DFT results

SiO2(101) (α-cristobalite, 4.9 single silanols/nm²), band of the symmetric C-H stretch of CH3 bonded to C (2 modes per cell) at the reacting site after the step O-SiMe3* + AlMe2(OiPr) → O-AlMe(OiPr)* + SiMe4 (earlier: SiMe3(NMe2) binds at O-H and loses NMe2 as HNMe2), A_cell = 1.6 nm²
functional: PBEsol
remark: not checked against measurements; the product may have lower forms
infrared band strength per cell for out-of-plane polarisation: 5.0 km/mol

amorphous InGaZnO4 with 6.9 OH per nm², band of the O-H stretch of hydrogen-bonded OH bonded to In and Zn (mixed with the O-H stretch of hydrogen-bonded OH bonded to two Zn; one mode per cell) at the reacting site before the step O-H* + O-SiH2(NEt2)* → (O)2SiH2* + HNEt2 (earlier: SiH2(NEt2)2 binds at O-H and loses NEt2 as HNEt2), 1.2 nm² cell
functional: r2SCAN+rVV10
remark: not checked against measurements; one small patch, and a learned potential made the glass
infrared band strength per cell for out-of-plane polarisation: 1.4 km/mol